DFT results

r2SCAN run on Dy2Cr2C3 (C2/m) finished: modulus of rigidity = 78 GPa, elastic modulus (E) = 200 GPa